DFT results

formula & case & functional & remark & result \\
\hline
acid hydrolysis of the Si-O bond in the silicon oxynitride cluster model Si(NHSiH3)2(OH)-OSiH3 by aqueous H3O⁺ & 3 further explicit waters, etchant at 1 mol/L, associative path & PBE0-D3(BJ)/SMD//B3LYP-D4 & this method missed its lab check; the change with temperature is unreliable & base-10 logarithm of the per-bond Eyring rate in s⁻¹ at 80 °C and an etchant concentration of 1 mol L⁻¹ 1.2; base-10 logarithm of the per-bond Eyring rate in s⁻¹ at 160 °C and an etchant concentration of 1 mol L⁻¹ 1.3 \\
aqueous cleavage of the Si-O bond of Si(OH)2-O in the ring Si(OH)2O(SiH2O) (a cluster model of strained SiO2) by water & 3 further explicit waters, in pure water, associative path & DLPNO-CCSD(T)/CBS//B3LYP-D4 plus ωB97M-V/SMD solvation & this method missed its lab check; the change with temperature is unreliable & log10 k (Eyring, per bond, k in s⁻¹, 80 °C, pure water) 5.5; log10 k (Eyring, per bond, k in s⁻¹, 160 °C, pure water) 5.1 \\
Si–O bond cleavage in the silicon oxynitride cluster model Si(NH2)2(OH)-OSiH3 by H3PO4 in aqueous solution & 3 further explicit waters, etchant at 1 mol/L, associative path & LC-ωPBE-D3(BJ)/SMD//B3LYP-D4 & this method missed its lab check; the change with temperature is unreliable; probably overstates the barrier, as another protonated group would leave first; a lower path may exist & base-10 logarithm of the per-bond Eyring rate in s⁻¹ at 80 °C and an etchant concentration of 1 mol L⁻¹ 1.6; base-10 logarithm of the per-bond Eyring rate in s⁻¹ at 160 °C and an etchant concentration of 1 mol L⁻¹ 3.7 \\
Si-Si bond cleavage in Si(OH)3-SiH3 (a cluster model of silicon) by HF in aqueous solution & 2 further explicit waters, etchant at 1 mol/L, associative path & r²SCAN-D4/SMD//B3LYP-D4 & this method missed its lab check; the change with temperature is unreliable & base-10 logarithm of the per-bond Eyring rate in s⁻¹ at 80 °C and an etchant concentration of 1 mol L⁻¹ 0.0 \\
aqueous reaction Si(NH2)2F-NHSiH3 + HF + H3PO4 (Si–N cleavage, silicon nitride cluster model) & 3 further explicit waters, etchant at 1 mol/L, its parts already together, associative path & ωB97M-V/C-PCM//B3LYP-D4 & this method missed its lab check; the change with temperature is unreliable; probably overstates the barrier, as another protonated group would leave first; ωB97M-V's Si-N barriers are far below those from measured etch rates & log10 of the pseudo-first-order Eyring rate constant per bond in s⁻¹ at 80 °C and 1 mol/L preassociated etchant 7.3; log10 of the pseudo-first-order Eyring rate constant per bond in s⁻¹ at 160 °C and 1 mol/L preassociated etchant 6.3 \\
aqueous reaction Si(NH2)3-NHSiH3 + H3PO4 + H3O⁺ (Si–N cleavage, silicon nitride cluster model) & 3 further explicit waters, etchant at 1 mol/L, its parts already together, associative path & r²SCAN-D4/SMD//B3LYP-D4 & this method missed its lab check; the change with temperature is unreliable; probably overstates the barrier, as another protonated group would leave first; ωB97M-V's Si-N barriers are far below those from measured etch rates & log10 of the pseudo-first-order Eyring rate constant per bond in s⁻¹ at 80 °C and 1 mol/L preassociated etchant 7.0; log10 of the pseudo-first-order Eyring rate constant per bond in s⁻¹ at 160 °C and 1 mol/L preassociated etchant 8.2 \\
the aqueous cleavage of the Si-N bond of Si(OH)3-N(SiH3)2 (a cluster model of silicon nitride) by water (helped by H2SO4) & 3 further explicit waters, etchant at 1 mol/L, its parts already together, associative path & LC-ωPBE-D3(BJ)/SMD//B3LYP-D4 & this method missed its lab check; the change with temperature is unreliable; ωB97M-V's Si-N barriers are far below those from measured etch rates & log10 of the pseudo-first-order Eyring rate constant per bond in s⁻¹ at 80 °C and 1 mol/L preassociated etchant 3.6; log10 of the pseudo-first-order Eyring rate constant per bond in s⁻¹ at 160 °C and 1 mol/L preassociated etchant 3.3 \\
aqueous cleavage of the Ge-S bond of Ge(OH)3-SGeH3 (a cluster model of sulfur-passivated germanium) by H3PO4 & 3 further explicit waters, etchant at 1 mol/L, associative path & r²SCAN-D4/SMD//B3LYP-D4 & this method missed its lab check; the change with temperature is unreliable & base-10 logarithm of the per-bond Eyring rate in s⁻¹ at 80 °C and an etchant concentration of 1 mol L⁻¹ 0.6; base-10 logarithm of the per-bond Eyring rate in s⁻¹ at 160 °C and an etchant concentration of 1 mol L⁻¹ 0.8 \\
aqueous cleavage of the Si-N bond of Si(NH2)-NH at a corner of the cage Si4(NH)6, whose other corners bear H (a cluster model of silicon nitride) by acid hydrolysis with H3O⁺ & 3 further explicit waters, etchant at 1 mol/L, associative path & r²SCAN-D4/SMD//B3LYP-D4 & this method missed its lab check; the change with temperature is unreliable; ωB97M-V's Si-N barriers are far below those from measured etch rates & base-10 logarithm of the per-bond Eyring rate in s⁻¹ at 80 °C and an etchant concentration of 1 mol L⁻¹ 10.3; base-10 logarithm of the per-bond Eyring rate in s⁻¹ at 160 °C and an etchant concentration of 1 mol L⁻¹ 10.3 \\
aqueous cleavage of the Si-O bond of Si(OH)3-OAl(OH)3⁻ (a cluster model of a silicate of Al) by HF with H3O⁺ & 3 further explicit waters, etchant at 1 mol/L, its parts already together, associative path & r²SCAN-D4/SMD//B3LYP-D4 & this method missed its lab check; the change with temperature is unreliable; the metal has fewer neighbors than in many solids, so may react far more easily than its film; the metal may hold too few waters; forms with a further bridge, which can be much lower, were left out & log10 of the pseudo-first-order Eyring rate constant per bond in s⁻¹ at 80 °C and 1 mol/L preassociated etchant 4.9 \\
reaction in which the HF2⁻ anion in water splits the Si–N bond of SiH-NH at one vertex of a Si4(NH)6 cage mimicking silicon nitride (all other vertices bearing H) & 3 further explicit waters, etchant at 1 mol/L, associative path & LC-ωPBE-D3(BJ)/SMD//B3LYP-D4 & this method missed its lab check; the change with temperature is unreliable; ωB97M-V's Si-N barriers are far below those from measured etch rates & base-10 logarithm of the per-bond Eyring rate in s⁻¹ at 80 °C and an etchant concentration of 1 mol L⁻¹ 6.7 \\
breaking of the Si-C bond in a cluster model of SiC or SiCO, SiF3-CH(SiH3)2, through acid hydrolysis with H3O⁺ in water & 3 further explicit waters, etchant at 1 mol/L, associative path & r²SCAN-D4/SMD//B3LYP-D4 & this method missed its lab check; the change with temperature is unreliable; probably too high, as the hydronium must stay beside the bond & base-10 logarithm of the per-bond Eyring rate in s⁻¹ at 80 °C and an etchant concentration of 1 mol L⁻¹ -14.7; base-10 logarithm of the per-bond Eyring rate in s⁻¹ at 160 °C and an etchant concentration of 1 mol L⁻¹ -11.7 \\
aqueous-phase reaction of OH⁻ with SiH(SiH3)(OH)-SiH3 (Si cluster model) that breaks the Si-Si bond & 3 further explicit waters, etchant at 1 mol/L, associative path & DLPNO-CCSD(T)/CBS//B3LYP-D4 plus ωB97M-V/SMD solvation & this method missed its lab check; the change with temperature is unreliable & base-10 logarithm of the per-bond Eyring rate in s⁻¹ at 80 °C and an etchant concentration of 1 mol L⁻¹ 3.9 \\
the aqueous oxidation of the Si-Si bond of SiH3-SiH3 (a cluster model of silicon) by H2O2 with NH3 & 3 further explicit waters, etchant at 1 mol/L, its parts already together, multistep oxidation & r²SCAN-D4/SMD//B3LYP-D4 & this method missed its lab check; the change with temperature is unreliable & log10 of the pseudo-first-order Eyring rate constant per bond in s⁻¹ at 80 °C and 1 mol/L preassociated etchant 3.4 \\
aqueous cleavage of the Ga-O bond of Ga(OH)2(H2O)-OSi(OH)3 (a cluster model of a silicate of Ga) by water & 3 further explicit waters, in pure water, hydrolysis & ωB97M-V/C-PCM//B3LYP-D4 & this method missed its lab check; the change with temperature is unreliable; rough, as its top isn't a saddle; the metal has fewer neighbors than in many solids, so may react far more easily than its film; the metal may hold too few waters; ωB97M-V's barriers on metals are below measured ones; forms with a further bridge, which can be much lower, were left out & log10 k (Eyring, per bond, k in s⁻¹, 80 °C, pure water) 7.9; log10 k (Eyring, per bond, k in s⁻¹, 160 °C, pure water) 7.9 \\
the aqueous cleavage of the Si-N bond of SiF3-NH2 (a cluster model of silicon nitride) by HF & 3 further explicit waters, etchant at 1 mol/L, associative path & LC-ωPBE-D3(BJ)/SMD//B3LYP-D4 & this method missed its lab check; the change with temperature is unreliable; ωB97M-V's Si-N barriers are far below those from measured etch rates & base-10 logarithm of the per-bond Eyring rate in s⁻¹ at 80 °C and an etchant concentration of 1 mol L⁻¹ 1.5 \\
oxidative attack of aqueous H2O2, together with HF, on the Ge–Si bond of the SiGe model cluster Ge(SiH3)(OH)2-SiH3 & 3 further explicit waters, etchant at 1 mol/L, its parts already together, multistep oxidation & LC-ωPBE-D3(BJ)/SMD//B3LYP-D4 & this method missed its lab check; the change with temperature is unreliable; ωB97M-V's barriers for Ge and SiGe are far above those from measured etch rates & log10 of the pseudo-first-order Eyring rate constant per bond in s⁻¹ at 80 °C and 1 mol/L preassociated etchant -2.7 \\
the aqueous oxidation of the Si-Si bond of SiH(OH)-SiH2 in the ring SiH(OH)(SiH2)3 (a cluster model of amorphous silicon) by HO2⁻ & 3 further explicit waters, etchant at 1 mol/L, multistep oxidation & r²SCAN-D4/SMD//B3LYP-D4 & this method missed its lab check; the change with temperature is unreliable & base-10 logarithm of the per-bond Eyring rate in s⁻¹ at 80 °C and an etchant concentration of 1 mol L⁻¹ 8.8 \\
Si–Sn bond oxidation in SiH3-SnH3 (SiGeSn cluster model) by aqueous H2O2 & 3 further explicit waters, etchant at 1 mol/L, multistep oxidation & PBE0-D3(BJ)/SMD//B3LYP-D4 & this method missed its lab check; the change with temperature is unreliable & base-10 logarithm of the per-bond Eyring rate in s⁻¹ at 80 °C and an etchant concentration of 1 mol L⁻¹ -4.6 \\
the aqueous cleavage of the Si-O bond of Si(OSiH3)F2-OSiH3 (a cluster model of SiO2) by acid hydrolysis with H3O⁺ & 3 further explicit waters, etchant at 1 mol/L, associative path & DLPNO-CCSD(T)/CBS//B3LYP-D4 plus ωB97M-V/SMD solvation & this method missed its lab check; the change with temperature is unreliable; probably too high, as the hydronium must stay beside the bond & base-10 logarithm of the per-bond Eyring rate in s⁻¹ at 80 °C and an etchant concentration of 1 mol L⁻¹ -2.4; base-10 logarithm of the per-bond Eyring rate in s⁻¹ at 160 °C and an etchant concentration of 1 mol L⁻¹ -1.6 \\
aqueous cleavage of the Si-H bond of Si(OSiH3)3-H (a cluster model of silicon's native oxide) by water (helped by H3PO4) & 3 further explicit waters, etchant at 1 mol/L, associative path & ωB97M-V/C-PCM//B3LYP-D4 & this method missed its lab check; the change with temperature is unreliable & base-10 logarithm of the per-bond Eyring rate in s⁻¹ at 80 °C and an etchant concentration of 1 mol L⁻¹ -5.6; base-10 logarithm of the per-bond Eyring rate in s⁻¹ at 160 °C and an etchant concentration of 1 mol L⁻¹ -4.2 \\
aqueous cleavage of the Si-O bond of Si(OH)2F-OSiH3 (a cluster model of SiO2) by water (helped by NH4⁺) & 3 further explicit waters, etchant at 1 mol/L, associative path & PBE0-D3(BJ)/SMD//B3LYP-D4 & this method missed its lab check; the change with temperature is unreliable & base-10 logarithm of the per-bond Eyring rate in s⁻¹ at 80 °C and an etchant concentration of 1 mol L⁻¹ 2.3 \\
Si–Si bond cleavage by water in the Si cluster model SiH2(OH)-SiH2OH in the aqueous phase & 3 further explicit waters, in pure water, associative path & PBE0-D3(BJ)/SMD//B3LYP-D4 & this method missed its lab check; the change with temperature is unreliable & log10 k (Eyring, per bond, k in s⁻¹, 80 °C, pure water) -4.3; log10 k (Eyring, per bond, k in s⁻¹, 160 °C, pure water) -2.7 \\
aqueous-phase rupture of the Ti–O linkage in Ti(OH)3-OTi(OH)3, a cluster mimicking TiO2, by HF2⁻ in the presence of NH4⁺ & 3 further explicit waters, etchant at 1 mol/L, its parts already together, a path on which the metal first binds the new group & PBE0-D3(BJ)/SMD//B3LYP-D4 & this method missed its lab check; the change with temperature is unreliable; the metal has fewer neighbors than in many solids, so may react far more easily than its film; the metal may hold too few waters; ωB97M-V's barriers on metals are below measured ones; forms with a further bridge, which can be much lower, were left out & log10 of the pseudo-first-order Eyring rate constant per bond in s⁻¹ at 80 °C and 1 mol/L preassociated etchant 4.7 \\